Relaxed structures from a DFT study of the etch step (*Ge)2Ge(OH)2 + H2O(g) + H2O(g) → (*Ge)Ge(OH)3 + *GeH + H2O(g) (H2O breaking the Ge-Ge back bond, with a second H2O as the proton's relay; once the site has reacted with 1 H2O) on Ge(100)-(2×1), with one H on each dimer atom

They can include metastable forms, forms that only their symmetry keeps from distorting, and reference structures, such as a clean host or a free molecule. Many lattices were held, and may come from another functional. Learned potentials proposed many of the starting structures, and made any amorphous part.

A slab (56 Ge, 24 H and 1 O atoms), relaxed in r2SCAN+rVV10 with the first 32 atoms held:
81
Lattice="11.3135 0 0 0 11.3135 0 0 0 25" pbc="T T F"
H 3.677 0.849 6.007
H 9.331 0.846 6
H 4.808 1.98 6.007
H 10.467 1.982 6
H 0.846 3.674 6
H 6.505 3.677 6.007
H 1.982 4.811 6
H 7.637 4.808 6.007
H 3.674 6.503 6
H 9.334 6.505 6.007
H 4.811 7.639 6
H 10.465 7.637 6.007
H 0.849 9.334 6.007
H 6.503 9.331 6
H 1.98 10.465 6.007
H 7.639 10.467 6
Ge 2.828 0 6.937
Ge 8.485 0 6.937
Ge 0 2.828 6.937
Ge 5.657 2.828 6.937
Ge 2.828 5.657 6.937
Ge 8.485 5.657 6.937
Ge 0 8.485 6.937
Ge 5.657 8.485 6.937
Ge 1.414 1.414 8.352
Ge 7.071 1.414 8.352
Ge 4.243 4.243 8.352
Ge 9.899 4.243 8.352
Ge 1.414 7.071 8.352
Ge 7.071 7.071 8.352
Ge 4.243 9.899 8.352
Ge 9.899 9.899 8.352
Ge 11.292 0.021 9.762
Ge 8.51 2.803 9.764
Ge 2.804 2.853 9.762
Ge 0.018 5.636 9.761
Ge 5.636 5.677 9.763
Ge 2.854 8.461 9.762
Ge 8.458 8.511 9.762
Ge 5.677 11.295 9.761
Ge 4.242 1.418 11.094
Ge 7.073 4.241 11.094
Ge 9.893 7.071 11.092
Ge 1.415 9.898 11.09
Ge 9.899 1.409 11.265
Ge 1.409 4.243 11.258
Ge 4.246 7.071 11.263
Ge 7.067 9.903 11.26
Ge 2.827 0.001 12.459
Ge 5.662 2.827 12.466
Ge 8.483 5.655 12.467
Ge 11.312 8.484 12.457
Ge 0 2.829 12.725
Ge 2.823 5.657 12.718
Ge 5.658 8.49 12.726
Ge 8.482 11.308 12.728
Ge 1.492 1.331 14.019
Ge 6.995 1.493 14.029
Ge 4.304 4.154 14.018
Ge 9.821 4.32 14.026
Ge 7.156 7.004 14.026
Ge 1.332 7.152 14.017
Ge 9.979 9.812 14.021
Ge 4.16 9.982 14.02
Ge 5.129 0.527 15.289
Ge 3.355 2.287 15.286
Ge 7.967 3.35 15.294
Ge 6.188 5.118 15.268
Ge 10.788 6.184 15.286
Ge 9.021 7.954 15.294
Ge 2.297 9.016 15.281
Ge 0.526 10.783 15.28
H 5.503 0.147 16.74
H 2.972 2.675 16.734
H 8.335 2.982 16.749
H 11.178 5.804 16.734
H 8.643 8.342 16.741
H 2.679 8.633 16.73
H 0.148 11.164 16.731
O 5.816 5.551 16.98
H 4.871 5.504 17.154

A slab (56 Ge, 24 H and 1 O atoms), relaxed in r2SCAN+rVV10 with the first 32 atoms held:
81
Lattice="11.3135 0 0 0 11.3135 0 0 0 25" pbc="T T F"
H 3.677 0.849 6.007
H 9.331 0.846 6
H 4.808 1.98 6.007
H 10.467 1.982 6
H 0.846 3.674 6
H 6.505 3.677 6.007
H 1.982 4.811 6
H 7.637 4.808 6.007
H 3.674 6.503 6
H 9.334 6.505 6.007
H 4.811 7.639 6
H 10.465 7.637 6.007
H 0.849 9.334 6.007
H 6.503 9.331 6
H 1.98 10.465 6.007
H 7.639 10.467 6
Ge 2.828 0 6.937
Ge 8.485 0 6.937
Ge 0 2.828 6.937
Ge 5.657 2.828 6.937
Ge 2.828 5.657 6.937
Ge 8.485 5.657 6.937
Ge 0 8.485 6.937
Ge 5.657 8.485 6.937
Ge 1.414 1.414 8.352
Ge 7.071 1.414 8.352
Ge 4.243 4.243 8.352
Ge 9.899 4.243 8.352
Ge 1.414 7.071 8.352
Ge 7.071 7.071 8.352
Ge 4.243 9.899 8.352
Ge 9.899 9.899 8.352
Ge 11.293 0.021 9.762
Ge 8.51 2.803 9.764
Ge 2.803 2.855 9.762
Ge 0.017 5.638 9.761
Ge 5.637 5.677 9.763
Ge 2.854 8.46 9.763
Ge 8.457 8.512 9.762
Ge 5.674 11.298 9.761
Ge 4.241 1.421 11.095
Ge 7.074 4.242 11.095
Ge 9.896 7.076 11.091
Ge 1.417 9.9 11.092
Ge 9.902 1.412 11.265
Ge 1.409 4.245 11.259
Ge 4.244 7.067 11.264
Ge 7.066 9.907 11.259
Ge 2.829 0.003 12.461
Ge 5.658 2.832 12.468
Ge 8.486 5.658 12.463
Ge 0.001 8.487 12.458
Ge 0.002 2.831 12.727
Ge 2.821 5.656 12.723
Ge 5.654 8.492 12.721
Ge 8.484 11.311 12.726
Ge 1.492 1.33 14.022
Ge 6.995 1.495 14.025
Ge 4.305 4.159 14.025
Ge 9.823 4.325 14.025
Ge 7.161 7.015 14.017
Ge 1.333 7.155 14.02
Ge 9.98 9.817 14.02
Ge 4.159 9.981 14.022
Ge 5.134 0.525 15.286
Ge 3.358 2.285 15.285
Ge 7.964 3.354 15.283
Ge 6.195 5.141 15.253
Ge 10.788 6.188 15.289
Ge 9.022 7.958 15.294
Ge 2.298 9.016 15.288
Ge 0.527 10.782 15.284
H 5.51 0.148 16.738
H 2.979 2.669 16.737
H 8.331 2.987 16.734
H 11.172 5.807 16.738
H 8.639 8.345 16.739
H 2.68 8.633 16.736
H 0.146 11.165 16.734
O 5.81 5.732 16.914
H 5.445 5.029 17.464

A slab (56 Ge, 26 H and 2 O atoms), relaxed in r2SCAN+rVV10 with the first 32 atoms held:
84
Lattice="11.3135 0 0 0 11.3135 0 0 0 25" pbc="T T F"
H 3.677 0.849 6.007
H 9.331 0.846 6
H 4.808 1.98 6.007
H 10.467 1.982 6
H 0.846 3.674 6
H 6.505 3.677 6.007
H 1.982 4.811 6
H 7.637 4.808 6.007
H 3.674 6.503 6
H 9.334 6.505 6.007
H 4.811 7.639 6
H 10.465 7.637 6.007
H 0.849 9.334 6.007
H 6.503 9.331 6
H 1.98 10.465 6.007
H 7.639 10.467 6
Ge 2.828 0 6.937
Ge 8.485 0 6.937
Ge 0 2.828 6.937
Ge 5.657 2.828 6.937
Ge 2.828 5.657 6.937
Ge 8.485 5.657 6.937
Ge 0 8.485 6.937
Ge 5.657 8.485 6.937
Ge 1.414 1.414 8.352
Ge 7.071 1.414 8.352
Ge 4.243 4.243 8.352
Ge 9.899 4.243 8.352
Ge 1.414 7.071 8.352
Ge 7.071 7.071 8.352
Ge 4.243 9.899 8.352
Ge 9.899 9.899 8.352
Ge 11.291 0.023 9.762
Ge 2.831 2.843 9.765
Ge 8.515 2.798 9.764
Ge 0.005 5.642 9.758
Ge 5.629 5.686 9.763
Ge 2.852 8.462 9.763
Ge 8.469 8.486 9.766
Ge 5.672 11.309 9.759
Ge 4.274 1.436 11.139
Ge 7.072 4.243 11.082
Ge 9.879 7.043 11.137
Ge 1.417 9.903 11.091
Ge 1.416 4.247 11.208
Ge 7.064 9.898 11.213
Ge 9.903 1.41 11.272
Ge 4.241 7.076 11.271
Ge 2.836 0.004 12.465
Ge 5.707 2.867 12.521
Ge 8.454 5.603 12.518
Ge 11.309 8.486 12.46
Ge 0.038 2.85 12.685
Ge 2.787 5.655 12.69
Ge 5.66 8.527 12.702
Ge 8.455 11.285 12.69
Ge 1.491 1.341 14.006
Ge 7.022 1.464 14.038
Ge 4.246 4.157 13.999
Ge 9.868 4.291 14.027
Ge 7.161 7.054 14
Ge 1.338 7.166 14.019
Ge 9.971 9.83 14.003
Ge 4.163 9.991 14.033
Ge 5.131 0.538 15.297
Ge 3.346 2.288 15.294
Ge 5.575 5.73 15.294
Ge 10.796 6.186 15.28
Ge 9.036 7.964 15.285
Ge 2.291 9.034 15.283
Ge 0.52 10.793 15.257
Ge 8.665 2.664 15.383
H 9.724 1.603 15.741
O 4.512 7.033 15.959
H 2.962 2.688 16.737
H 8.114 3.222 16.692
O 6.165 4.844 16.742
H 11.17 5.819 16.738
H 3.965 6.691 16.678
H 8.644 8.334 16.736
H 0.135 11.177 16.705
H 5.497 0.164 16.751
H 2.58 8.718 16.766
H 6.75 5.393 17.277

A slab (56 Ge, 26 H and 2 O atoms), relaxed in r2SCAN+rVV10 with the first 32 atoms held:
84
Lattice="11.3135 0 0 0 11.3135 0 0 0 25" pbc="T T F"
H 3.677 0.849 6.007
H 9.331 0.846 6
H 4.808 1.98 6.007
H 10.467 1.982 6
H 0.846 3.674 6
H 6.505 3.677 6.007
H 1.982 4.811 6
H 7.637 4.808 6.007
H 3.674 6.503 6
H 9.334 6.505 6.007
H 4.811 7.639 6
H 10.465 7.637 6.007
H 0.849 9.334 6.007
H 6.503 9.331 6
H 1.98 10.465 6.007
H 7.639 10.467 6
Ge 2.828 0 6.937
Ge 8.485 0 6.937
Ge 0 2.828 6.937
Ge 5.657 2.828 6.937
Ge 2.828 5.657 6.937
Ge 8.485 5.657 6.937
Ge 0 8.485 6.937
Ge 5.657 8.485 6.937
Ge 1.414 1.414 8.352
Ge 7.071 1.414 8.352
Ge 4.243 4.243 8.352
Ge 9.899 4.243 8.352
Ge 1.414 7.071 8.352
Ge 7.071 7.071 8.352
Ge 4.243 9.899 8.352
Ge 9.899 9.899 8.352
Ge 11.289 0.024 9.765
Ge 2.833 2.84 9.765
Ge 8.517 2.795 9.768
Ge 0.004 5.639 9.761
Ge 5.634 5.679 9.765
Ge 2.853 8.46 9.761
Ge 8.473 8.479 9.765
Ge 5.674 11.309 9.76
Ge 4.28 1.44 11.144
Ge 7.073 4.238 11.091
Ge 9.871 7.03 11.145
Ge 1.413 9.896 11.088
Ge 1.415 4.239 11.208
Ge 7.074 9.897 11.206
Ge 9.903 1.408 11.28
Ge 4.241 7.071 11.265
Ge 2.83 0.007 12.454
Ge 5.709 2.872 12.542
Ge 8.439 5.6 12.543
Ge 11.305 8.478 12.456
Ge 0.031 2.857 12.696
Ge 2.789 5.646 12.685
Ge 5.666 8.524 12.683
Ge 8.456 11.278 12.695
Ge 1.501 1.345 14.007
Ge 4.249 4.176 14.021
Ge 1.32 7.141 14.011
Ge 7.137 7.065 14.019
Ge 9.972 9.813 14.007
Ge 4.169 9.992 14.006
Ge 7.025 1.455 14.056
Ge 9.853 4.285 14.059
Ge 2.286 9.028 15.245
Ge 5.128 0.528 15.3
Ge 3.352 2.29 15.3
Ge 10.782 6.183 15.303
Ge 9.023 7.963 15.299
Ge 0.522 10.794 15.255
H 9.846 1.461 15.421
Ge 8.752 2.554 15.38
Ge 5.656 5.659 15.37
H 4.114 7.213 16.276
O 6.658 4.655 16.462
O 4.746 6.568 16.617
H 2.961 2.672 16.745
H 8.637 8.354 16.744
H 2.665 8.654 16.704
H 0.173 11.142 16.72
H 5.486 0.131 16.751
H 8.419 2.885 16.828
H 11.176 5.826 16.755
H 6.444 4.88 17.376

A slab (56 Ge, 26 H and 2 O atoms), relaxed in r2SCAN+rVV10 with the first 32 atoms held:
84
Lattice="11.3135 0 0 0 11.3135 0 0 0 25" pbc="T T F"
H 3.677 0.849 6.007
H 9.331 0.846 6
H 4.808 1.98 6.007
H 10.467 1.982 6
H 0.846 3.674 6
H 6.505 3.677 6.007
H 1.982 4.811 6
H 7.637 4.808 6.007
H 3.674 6.503 6
H 9.334 6.505 6.007
H 4.811 7.639 6
H 10.465 7.637 6.007
H 0.849 9.334 6.007
H 6.503 9.331 6
H 1.98 10.465 6.007
H 7.639 10.467 6
Ge 2.828 0 6.937
Ge 8.485 0 6.937
Ge 0 2.828 6.937
Ge 5.657 2.828 6.937
Ge 2.828 5.657 6.937
Ge 8.485 5.657 6.937
Ge 0 8.485 6.937
Ge 5.657 8.485 6.937
Ge 1.414 1.414 8.352
Ge 7.071 1.414 8.352
Ge 4.243 4.243 8.352
Ge 9.899 4.243 8.352
Ge 1.414 7.071 8.352
Ge 7.071 7.071 8.352
Ge 4.243 9.899 8.352
Ge 9.899 9.899 8.352
Ge 11.296 0.017 9.762
Ge 2.827 2.845 9.765
Ge 8.519 2.794 9.764
Ge 0.006 5.642 9.761
Ge 5.632 5.682 9.764
Ge 2.855 8.459 9.765
Ge 8.468 8.487 9.766
Ge 5.67 11.309 9.761
Ge 4.268 1.435 11.138
Ge 7.075 4.238 11.083
Ge 9.88 7.045 11.137
Ge 1.418 9.896 11.095
Ge 1.419 4.25 11.216
Ge 7.062 9.893 11.216
Ge 9.907 1.405 11.268
Ge 4.243 7.069 11.273
Ge 5.706 2.863 12.519
Ge 8.45 5.608 12.518
Ge 0.005 8.474 12.465
Ge 2.839 11.309 12.466
Ge 0.044 2.84 12.686
Ge 2.8 5.648 12.706
Ge 5.664 8.513 12.706
Ge 8.471 11.269 12.686
Ge 1.498 1.333 14.008
Ge 7.015 1.437 14.02
Ge 4.268 4.152 14.017
Ge 9.878 4.299 14.017
Ge 7.16 7.045 14.016
Ge 1.342 7.155 14.033
Ge 9.98 9.816 14.008
Ge 4.159 9.972 14.034
Ge 5.13 0.519 15.295
Ge 3.352 2.281 15.296
Ge 5.571 5.741 15.349
Ge 10.796 6.182 15.293
Ge 9.033 7.961 15.295
Ge 2.292 9.02 15.298
Ge 0.527 10.786 15.26
Ge 8.627 2.69 15.354
H 9.65 1.668 15.9
O 4.361 6.945 15.92
H 8.004 3.313 16.629
H 5.515 0.146 16.745
H 2.97 2.671 16.742
H 11.168 5.798 16.744
H 8.645 8.342 16.741
H 0.131 11.182 16.703
H 2.583 8.729 16.784
H 6.808 4.509 16.918
H 4.371 6.952 16.886
O 6.125 5.192 16.959

A slab (56 Ge, 30 H and 4 O atoms), relaxed in r2SCAN+rVV10 with the first 32 atoms held:
90
Lattice="11.3135 0 0 0 11.3135 0 0 0 25" pbc="T T F"
H 3.677 0.849 6.007
H 9.331 0.846 6
H 4.808 1.98 6.007
H 10.467 1.982 6
H 0.846 3.674 6
H 6.505 3.677 6.007
H 1.982 4.811 6
H 7.637 4.808 6.007
H 3.674 6.503 6
H 9.334 6.505 6.007
H 4.811 7.639 6
H 10.465 7.637 6.007
H 0.849 9.334 6.007
H 6.503 9.331 6
H 1.98 10.465 6.007
H 7.639 10.467 6
Ge 2.828 0 6.937
Ge 8.485 0 6.937
Ge 0 2.828 6.937
Ge 5.657 2.828 6.937
Ge 2.828 5.657 6.937
Ge 8.485 5.657 6.937
Ge 0 8.485 6.937
Ge 5.657 8.485 6.937
Ge 1.414 1.414 8.352
Ge 7.071 1.414 8.352
Ge 4.243 4.243 8.352
Ge 9.899 4.243 8.352
Ge 1.414 7.071 8.352
Ge 7.071 7.071 8.352
Ge 4.243 9.899 8.352
Ge 9.899 9.899 8.352
Ge 11.294 0.023 9.762
Ge 2.825 2.845 9.763
Ge 8.516 2.805 9.766
Ge 11.306 5.645 9.758
Ge 5.634 5.683 9.765
Ge 2.861 8.459 9.761
Ge 8.467 8.486 9.769
Ge 5.676 11.297 9.76
Ge 4.27 1.427 11.125
Ge 7.083 4.257 11.097
Ge 9.87 7.043 11.147
Ge 1.421 9.894 11.084
Ge 1.403 4.248 11.2
Ge 7.061 9.885 11.229
Ge 9.905 1.416 11.267
Ge 4.25 7.073 11.274
Ge 0.006 8.48 12.45
Ge 2.833 0 12.457
Ge 5.71 2.853 12.5
Ge 8.441 5.627 12.564
Ge 0.029 2.861 12.694
Ge 2.766 5.665 12.67
Ge 5.672 8.498 12.737
Ge 8.472 11.278 12.677
Ge 4.216 4.137 13.939
Ge 1.477 1.329 13.997
Ge 7.03 1.454 14.021
Ge 1.321 7.154 14.029
Ge 9.965 9.803 13.976
Ge 4.148 9.973 14.025
Ge 9.875 4.316 14.055
Ge 7.167 7.058 14.112
Ge 0.496 10.786 15.244
Ge 5.128 0.527 15.273
Ge 3.335 2.279 15.272
Ge 5.54 5.65 15.299
Ge 10.795 6.202 15.338
Ge 2.271 9.035 15.282
Ge 8.659 2.669 15.38
Ge 9.061 7.99 15.356
H 9.701 1.594 15.771
O 4.458 6.913 16.037
H 3.824 6.499 16.639
H 5.494 0.164 16.738
H 2.977 2.697 16.718
H 8.088 3.216 16.7
H 5.941 3.805 16.69
H 8.794 8.593 16.741
H 0.119 11.17 16.694
O 5.989 4.76 16.812
H 11.219 5.82 16.77
H 2.589 8.723 16.761
H 5.488 7.974 17.116
H 7.56 5.515 17.473
O 8.215 6.228 17.55
H 6.155 9.293 17.566
O 6.187 8.34 17.691
H 7.669 6.995 17.787

A slab (56 Ge, 30 H and 4 O atoms), relaxed in r2SCAN+rVV10 with the first 32 atoms held:
90
Lattice="11.3135 0 0 0 11.3135 0 0 0 25" pbc="T T F"
H 3.677 0.849 6.007
H 9.331 0.846 6
H 4.808 1.98 6.007
H 10.467 1.982 6
H 0.846 3.674 6
H 6.505 3.677 6.007
H 1.982 4.811 6
H 7.637 4.808 6.007
H 3.674 6.503 6
H 9.334 6.505 6.007
H 4.811 7.639 6
H 10.465 7.637 6.007
H 0.849 9.334 6.007
H 6.503 9.331 6
H 1.98 10.465 6.007
H 7.639 10.467 6
Ge 2.828 0 6.937
Ge 8.485 0 6.937
Ge 0 2.828 6.937
Ge 5.657 2.828 6.937
Ge 2.828 5.657 6.937
Ge 8.485 5.657 6.937
Ge 0 8.485 6.937
Ge 5.657 8.485 6.937
Ge 1.414 1.414 8.352
Ge 7.071 1.414 8.352
Ge 4.243 4.243 8.352
Ge 9.899 4.243 8.352
Ge 1.414 7.071 8.352
Ge 7.071 7.071 8.352
Ge 4.243 9.899 8.352
Ge 9.899 9.899 8.352
Ge 5.661 0.024 9.759
Ge 11.29 0.018 9.76
Ge 8.505 2.796 9.762
Ge 2.824 2.852 9.774
Ge 0.025 5.636 9.762
Ge 5.626 5.679 9.765
Ge 2.851 8.448 9.758
Ge 8.467 8.494 9.761
Ge 7.064 4.238 11.091
Ge 9.895 7.046 11.11
Ge 1.41 9.88 11.076
Ge 4.264 1.46 11.164
Ge 7.058 9.926 11.189
Ge 9.893 1.407 11.26
Ge 1.442 4.258 11.252
Ge 4.239 7.067 11.273
Ge 2.827 11.288 12.437
Ge 8.469 5.616 12.475
Ge 0.003 8.464 12.461
Ge 5.721 2.875 12.58
Ge 5.652 8.555 12.646
Ge 0.009 2.85 12.675
Ge 8.463 11.271 12.688
Ge 2.828 5.661 12.773
Ge 1.418 1.274 13.937
Ge 7.162 7.1 13.884
Ge 9.835 4.287 14.017
Ge 9.943 9.778 13.998
Ge 4.139 9.955 14.014
Ge 7.015 1.42 14.053
Ge 4.252 4.113 14.125
Ge 1.319 7.149 14.056
H 6.164 6.167 14.579
Ge 3.252 2.172 15.228
Ge 0.472 10.768 15.243
Ge 5.098 0.486 15.284
Ge 10.762 6.165 15.293
Ge 8.984 7.922 15.272
Ge 2.26 9.033 15.288
Ge 8.53 2.762 15.404
H 9.526 1.798 16.089
Ge 5.01 5.109 16.263
H 7.776 3.504 16.52
O 3.766 6.361 16.474
H 2.784 2.508 16.672
H 8.598 8.323 16.713
H 0.105 11.195 16.684
H 5.447 0.134 16.752
H 11.117 5.797 16.752
H 4.177 7.194 16.775
O 5.63 8.435 16.809
H 2.597 8.761 16.767
O 6.561 5.85 16.851
H 6.209 7.662 16.967
H 5.871 9.096 17.465
H 4.149 3.395 17.614
O 4.956 3.924 17.606
H 6.771 5.38 17.67

A slab (56 Ge, 30 H and 4 O atoms), relaxed in r2SCAN+rVV10 with the first 32 atoms held:
90
Lattice="11.3135 0 0 0 11.3135 0 0 0 25" pbc="T T F"
H 3.677 0.849 6.007
H 9.331 0.846 6
H 4.808 1.98 6.007
H 10.467 1.982 6
H 0.846 3.674 6
H 6.505 3.677 6.007
H 1.982 4.811 6
H 7.637 4.808 6.007
H 3.674 6.503 6
H 9.334 6.505 6.007
H 4.811 7.639 6
H 10.465 7.637 6.007
H 0.849 9.334 6.007
H 6.503 9.331 6
H 1.98 10.465 6.007
H 7.639 10.467 6
Ge 2.828 0 6.937
Ge 8.485 0 6.937
Ge 0 2.828 6.937
Ge 5.657 2.828 6.937
Ge 2.828 5.657 6.937
Ge 8.485 5.657 6.937
Ge 0 8.485 6.937
Ge 5.657 8.485 6.937
Ge 1.414 1.414 8.352
Ge 7.071 1.414 8.352
Ge 4.243 4.243 8.352
Ge 9.899 4.243 8.352
Ge 1.414 7.071 8.352
Ge 7.071 7.071 8.352
Ge 4.243 9.899 8.352
Ge 9.899 9.899 8.352
Ge 11.292 0.023 9.763
Ge 2.829 2.843 9.764
Ge 8.516 2.801 9.766
Ge 0.001 5.642 9.76
Ge 5.63 5.684 9.765
Ge 2.855 8.461 9.762
Ge 8.47 8.484 9.767
Ge 5.675 11.301 9.758
Ge 4.273 1.426 11.131
Ge 7.076 4.249 11.089
Ge 9.872 7.038 11.144
Ge 1.417 9.897 11.087
Ge 1.412 4.245 11.208
Ge 7.066 9.891 11.219
Ge 9.904 1.412 11.272
Ge 4.243 7.075 11.272
Ge 2.831 0.001 12.462
Ge 5.71 2.854 12.509
Ge 8.44 5.617 12.544
Ge -0.001 8.48 12.454
Ge 0.032 2.857 12.692
Ge 2.782 5.656 12.685
Ge 5.663 8.515 12.712
Ge 8.461 11.282 12.686
Ge 1.489 1.339 14.007
Ge 7.032 1.463 14.036
Ge 4.241 4.142 13.968
Ge 9.859 4.296 14.043
Ge 1.328 7.157 14.023
Ge 9.971 9.819 13.99
Ge 4.156 9.982 14.027
Ge 7.149 7.059 14.052
Ge 5.132 0.537 15.279
Ge 3.347 2.289 15.287
Ge 5.597 5.639 15.302
Ge 10.787 6.189 15.3
Ge 9.04 7.98 15.307
Ge 2.281 9.032 15.281
Ge 0.512 10.79 15.252
Ge 8.682 2.642 15.395
H 9.758 1.562 15.673
O 4.46 6.89 16.027
H 3.803 6.454 16.586
H 5.499 0.16 16.741
H 2.98 2.692 16.733
H 8.169 3.148 16.745
O 6.199 4.713 16.686
H 8.696 8.416 16.743
H 0.13 11.166 16.703
H 11.175 5.822 16.752
H 2.593 8.714 16.76
H 5.269 8.065 17.045
H 6.718 5.296 17.294
H 5.966 9.428 17.34
O 5.84 8.54 17.691
H 7.005 7.322 18.136
O 7.514 6.491 18.282
H 7.423 6.3 19.22

A slab (56 Ge, 30 H and 4 O atoms), relaxed in r2SCAN+rVV10 with the first 32 atoms held:
90
Lattice="11.3135 0 0 0 11.3135 0 0 0 25" pbc="T T F"
H 3.677 0.849 6.007
H 9.331 0.846 6
H 4.808 1.98 6.007
H 10.467 1.982 6
H 0.846 3.674 6
H 6.505 3.677 6.007
H 1.982 4.811 6
H 7.637 4.808 6.007
H 3.674 6.503 6
H 9.334 6.505 6.007
H 4.811 7.639 6
H 10.465 7.637 6.007
H 0.849 9.334 6.007
H 6.503 9.331 6
H 1.98 10.465 6.007
H 7.639 10.467 6
Ge 2.828 0 6.937
Ge 8.485 0 6.937
Ge 0 2.828 6.937
Ge 5.657 2.828 6.937
Ge 2.828 5.657 6.937
Ge 8.485 5.657 6.937
Ge 0 8.485 6.937
Ge 5.657 8.485 6.937
Ge 1.414 1.414 8.352
Ge 7.071 1.414 8.352
Ge 4.243 4.243 8.352
Ge 9.899 4.243 8.352
Ge 1.414 7.071 8.352
Ge 7.071 7.071 8.352
Ge 4.243 9.899 8.352
Ge 9.899 9.899 8.352
Ge 5.67 0.001 9.76
Ge 11.292 0.02 9.762
Ge 2.83 2.844 9.767
Ge 8.513 2.798 9.765
Ge 0.01 5.64 9.76
Ge 5.628 5.684 9.765
Ge 2.853 8.458 9.763
Ge 8.469 8.486 9.765
Ge 4.272 1.439 11.145
Ge 7.064 4.238 11.087
Ge 9.882 7.042 11.135
Ge 1.418 9.897 11.089
Ge 1.423 4.248 11.22
Ge 7.064 9.899 11.207
Ge 9.902 1.408 11.268
Ge 4.241 7.071 11.275
Ge 5.7 2.871 12.539
Ge 8.452 5.604 12.513
Ge 0.002 8.478 12.462
Ge 2.837 11.309 12.46
Ge 0.034 2.847 12.683
Ge 2.801 5.648 12.714
Ge 5.656 8.534 12.693
Ge 8.457 11.278 12.687
Ge 1.49 1.333 13.993
Ge 7.016 1.449 14.037
Ge 4.254 4.15 14.05
Ge 9.855 4.283 14.025
Ge 7.162 7.067 13.981
Ge 1.344 7.162 14.031
Ge 9.978 9.828 14.003
Ge 4.154 9.979 14.035
Ge 5.125 0.522 15.301
Ge 3.33 2.265 15.306
Ge 5.57 5.788 15.294
Ge 10.785 6.18 15.271
Ge 9.03 7.965 15.28
Ge 2.295 9.026 15.302
Ge 0.527 10.789 15.257
Ge 8.652 2.654 15.386
H 9.72 1.596 15.754
O 4.508 7.055 15.957
H 3.823 6.639 16.534
H 2.904 2.628 16.742
H 8.094 3.217 16.699
H 11.14 5.807 16.736
H 8.636 8.322 16.735
H 0.132 11.186 16.7
H 5.497 0.147 16.753
O 6.327 5.016 16.774
H 2.594 8.717 16.78
H 1.94 5.339 17.24
H 6.837 5.69 17.243
O 2.76 5.725 17.564
H 5.27 4.216 17.9
H 3.28 4.989 17.963
O 4.53 3.858 18.442
H 4.848 3.834 19.349

A slab (56 Ge, 30 H and 4 O atoms), relaxed in r2SCAN+rVV10 with the first 32 atoms held:
90
Lattice="11.3135 0 0 0 11.3135 0 0 0 25" pbc="T T F"
H 3.677 0.849 6.007
H 9.331 0.846 6
H 4.808 1.98 6.007
H 10.467 1.982 6
H 0.846 3.674 6
H 6.505 3.677 6.007
H 1.982 4.811 6
H 7.637 4.808 6.007
H 3.674 6.503 6
H 9.334 6.505 6.007
H 4.811 7.639 6
H 10.465 7.637 6.007
H 0.849 9.334 6.007
H 6.503 9.331 6
H 1.98 10.465 6.007
H 7.639 10.467 6
Ge 2.828 0 6.937
Ge 8.485 0 6.937
Ge 0 2.828 6.937
Ge 5.657 2.828 6.937
Ge 2.828 5.657 6.937
Ge 8.485 5.657 6.937
Ge 0 8.485 6.937
Ge 5.657 8.485 6.937
Ge 1.414 1.414 8.352
Ge 7.071 1.414 8.352
Ge 4.243 4.243 8.352
Ge 9.899 4.243 8.352
Ge 1.414 7.071 8.352
Ge 7.071 7.071 8.352
Ge 4.243 9.899 8.352
Ge 9.899 9.899 8.352
Ge 11.293 0.02 9.762
Ge 2.828 2.844 9.766
Ge 8.514 2.799 9.764
Ge 0.009 5.64 9.76
Ge 5.627 5.685 9.764
Ge 2.851 8.461 9.766
Ge 8.469 8.486 9.764
Ge 5.67 11.311 9.758
Ge 4.268 1.435 11.138
Ge 7.068 4.241 11.083
Ge 9.883 7.045 11.132
Ge 1.416 9.899 11.095
Ge 1.421 4.25 11.22
Ge 7.06 9.894 11.21
Ge 9.904 1.41 11.266
Ge 4.237 7.071 11.275
Ge 2.834 0.003 12.467
Ge 5.698 2.869 12.522
Ge 8.447 5.613 12.51
Ge 11.312 8.48 12.464
Ge 0.041 2.844 12.687
Ge 2.797 5.649 12.715
Ge 5.655 8.521 12.698
Ge 8.465 11.275 12.678
Ge 1.5 1.345 14.015
Ge 7.003 1.433 14.014
Ge 4.261 4.149 14.034
Ge 9.863 4.297 14.014
Ge 7.157 7.058 13.997
Ge 1.334 7.163 14.036
Ge 9.977 9.83 14.001
Ge 4.152 9.976 14.031
Ge 5.124 0.517 15.298
Ge 3.35 2.281 15.323
Ge 8.623 2.674 15.346
Ge 5.575 5.757 15.33
Ge 10.76 6.202 15.274
Ge 9.012 7.986 15.284
Ge 2.285 9.033 15.302
Ge 0.52 10.799 15.259
H 9.659 1.65 15.865
O 4.35 6.929 15.915
H 8.019 3.275 16.64
H 5.519 0.138 16.744
H 11.081 5.821 16.745
H 8.631 8.352 16.735
H 0.119 11.187 16.702
H 2.975 2.661 16.768
H 2.946 5.975 16.761
H 2.584 8.732 16.784
H 6.901 4.537 16.855
O 6.213 5.213 16.927
H 4.559 7.171 16.859
H 1.594 5.638 17.424
O 2.543 5.497 17.511
H 5.398 6.299 18.447
H 3.897 6.483 18.639
O 4.726 6.987 18.573
